- H-terminated Si(110) except at the reaction site, reaction PH2C(CH3)3(g) → PHC(CH3)3* + H* (dissociative adsorption) at two bonded surface atoms (bare Si and bare Si), slab model with a 1.25 nm² lateral cell: transition-state theory on RPBE//r2SCAN+rVV10 (remark: r2SCAN+rVV10 missed its lab check on barriers) log10(k/s⁻¹) from the adsorbed state at 400 °C 9.2, log10(k/s⁻¹) from the adsorbed state at 600 °C 10.1, log10(k/s⁻¹) from the adsorbed state at 800 °C 10.7, log10(k/s⁻¹) from the adsorbed state at 1000 °C 11.1